amorphous Al2O3 with 7.2 OH per nm², reaction [C2H5O]* + Mo(CO)6 → [C2H5O]Mo(CO)5* + CO at a full inhibitor layer of ethanol (bound by EtOH + OH* → C2H5O* + H2O; 5.4 per nm²), less one molecule per cell,, 1.11 nm² cell, gas at 10 Pa by transition-state theory on ωB97M-V//r2SCAN+rVV10 (remark: not checked against measurements; one patch of a glass that a learned potential made; the slab has a lower form; with estimated vibrations) -> Arrhenius activation energy of the reaction from the adsorbed state at 250 °C 1.72 eV, lg(k/s⁻¹) for the reaction starting from the adsorbed state, 250 °C -3.5, common logarithm of the rate coefficient for the reverse process (per second) at 250 °C 7.2, log10 of the probability of reaction per gas-surface collision at 250 °C -14.1
amorphous Si3N4 with surface densities of 4.3 NH2 and 4.3 NH per nm², reaction N-H* + Hf(OiPr)4 → N-Hf(OiPr)3* + iPrOH (Hf(OiPr)4 = tetraisopropoxohafnium) at a full inhibitor layer of acetic acid (bound by AcOH + NH2* → C2H3O2* + NH3; 4.3 per nm²), less one molecule per cell,, 1.16 nm² surface unit cell, gas-phase pressure of 10 Pa by transition-state theory on optB88-vdW//r2SCAN+rVV10 (remark: not checked against measurements; crowded by its periodic images; its edge-sharing tetrahedra may be unusually reactive; one patch of a glass that a learned potential made; the slab has a lower form; with estimated vibrations) -> Arrhenius activation energy of the reaction from the adsorbed state at 250 °C 1.12 eV, lg(k/s⁻¹) for the reaction starting from the adsorbed state, 250 °C 2.3
a-SiO2 with a surface OH coverage of 4.1 per nm², reaction O-H* + RuCp2 → O-Ru(C5H5)* + CpH (RuCp2 = bis(cyclopentadienyl)ruthenium) at a full inhibitor layer of bis(dimethylamino)dimethylsilane (bound by SiMe2(NMe2)2 + H* → SiC4H12N* + C2H7N; 2.1 per nm²), 1.45 nm² surface unit cell, gas-phase pressure of 10 Pa by transition-state theory on rev-vdW-DF2//r2SCAN+rVV10 (remark: not checked against measurements; an unconfirmed saddle; one patch of a glass that a learned potential made; the slab has a lower form; with estimated vibrations) -> Arrhenius activation energy of the reaction from the adsorbed state at 250 °C 2.39 eV, lg(k/s⁻¹) for the reaction starting from the adsorbed state, 250 °C -11.5, common logarithm of the rate coefficient for the reverse process (per second) at 250 °C 7.6, log10 of the probability of reaction per gas-surface collision at 250 °C -22.3
clean (100)-oriented TiN surface, reaction MoO2Cl2 → MoO2Cl* + Cl* at a full inhibitor layer of pyridine (bound by pyridine → C5H4N* + ½ H2; 4.5 per nm²), 1.78 nm² surface unit cell, gas-phase pressure of 10 Pa by transition-state theory on rev-vdW-DF2//r2SCAN+rVV10 (remark: not checked against measurements; from a constrained structure, not a true saddle; the adsorbed precursor is ionized, so this holds only at about one per cell; the top may be a constrained point on the way into the layer; with estimated vibrations) -> Arrhenius activation energy of the reaction from the adsorbed state at 400 °C 0.85 eV, lg(k/s⁻¹) for the reaction starting from the adsorbed state, 400 °C 5.6, log10(forward TOF / s⁻¹) at 400 °C, without the back reaction -0.9
pristine W(110), reaction HfCp(NMe2)3 → C11H22HfN3* + H* (by C-H scission; HfCp(NMe2)3 = (cyclopentadienyl)tris(dimethylamido)hafnium) at a full inhibitor layer of butanoic acid (bound by nPrCOOH → C4H7O* + O* + ½ H2; 4.0 per nm²), less one molecule per cell,, 1.48 nm² surface unit cell, gas-phase pressure of 10 Pa by transition-state theory on optB88-vdW//r2SCAN+rVV10 (remark: not checked against measurements; with estimated vibrations) -> Arrhenius activation energy of the reaction from the adsorbed state at 250 °C 0.78 eV, lg(k/s⁻¹) for the reaction starting from the adsorbed state, 250 °C 5.6, common logarithm of the rate coefficient for the reverse process (per second) at 250 °C 4.7, log10 of the probability of reaction per gas-surface collision at 250 °C -2.5
pristine Ru(0001), reaction RuCpEt(CO)2 → Ru(C5H5)Et(CO)* + CO* (RuCpEt(CO)2 = dicarbonyl(cyclopentadienyl)(ethyl)ruthenium) at a full inhibitor layer of bis(dimethylamino)dimethylsilane (bound by SiMe2(NMe2)2 → SiC6H17N2* + ½ H2; 1.9 per nm²), less one molecule per cell,, 1.57 nm² surface unit cell, gas-phase pressure of 10 Pa by transition-state theory on r2SCAN+rVV10 (remark: not checked against measurements; an unconfirmed saddle; with estimated vibrations) -> Arrhenius activation energy of the reaction from the adsorbed state at 250 °C 0.05 eV, base-10 logarithm of the Arrhenius A factor for reaction from the adsorbed precursor state in s⁻¹ at 250 °C 13.1, lg(k/s⁻¹) for the reaction starting from the adsorbed state, 250 °C 12.6, common logarithm of the rate coefficient for the reverse process (per second) at 250 °C 4.8, log10 of the probability of reaction per gas-surface collision at 250 °C 0.0
Cu2O(100) with 5.6 bridging OH per nm² (a model of copper's native oxide), reaction Ru(EtCp)2 → C14H17Ru* + H* (by C-H scission, and then H2O leaves to the gas; Ru(EtCp)2 = bis(ethylcyclopentadienyl)ruthenium) at a full inhibitor layer of (dimethylamino)trimethylsilane (bound by SiMe3(NMe2) + H* → SiC3H9* + C2H7N; 2.8 per nm²), less one molecule per cell,, 1.43 nm² cell, gas at 10 Pa by transition-state theory on optB88-vdW//r2SCAN+rVV10 (remark: not checked against measurements; from a constrained structure, not a true saddle; the highest top is that of the by-product's leaving; the true top may be higher; with estimated vibrations) -> Arrhenius activation energy of the reaction from the adsorbed state at 250 °C 1.67 eV, lg(k/s⁻¹) for the reaction starting from the adsorbed state, 250 °C -3.1, log10 of the probability of reaction per gas-surface collision at 250 °C -12.1
a-HfO2 with a surface OH coverage of 6.7 per nm², reaction O-H* + APTES → O-Si(OEt)2(C3H8N)* + EtOH (APTES = (3-aminopropyl)triethoxysilane), 1.19 nm² surface unit cell, gas-phase pressure of 10 Pa by transition-state theory on ωB97M-V//r2SCAN+rVV10 (remark: r2SCAN+rVV10 missed its lab check on sticking probabilities; one patch of a glass that a learned potential made; with estimated vibrations) -> Arrhenius activation energy of the reaction from the adsorbed state at 250 °C 1.00 eV, lg(k/s⁻¹) for the reaction starting from the adsorbed state, 250 °C 2.1, common logarithm of the rate coefficient for the reverse process (per second) at 250 °C 0.7, log10 of the probability of reaction per gas-surface collision at 250 °C -0.1